Computed values

With optB88-vdW, we obtain for a (1 1 1)-oriented surface of Hg1 Pt3 [#221] (d_slab = 4.6 Å) a surface energy per unit area of 1.6 J/m².
With GGA-PBEsol, we obtain for a (0 0 1)-oriented surface of Si6 Ti2 W1 [#12] (d_slab = 9.1 Å) a surface energy per unit area of 2.0 J/m².
Calculations on the (11-20) surface of Zn2SSe [R3m] (7.9 Å film) with revPBE+D3(BJ) (remark: doubtful: it includes the strain energy of another functional's geometry) yield a surface energy per unit area of 0.7 J/m².
With EAM (force field), we obtain for a (0 0 1)-oriented surface of Ni2 Pd1 [#15] (d_slab = 6.3 Å) a surface energy per unit area of 1.6 J/m².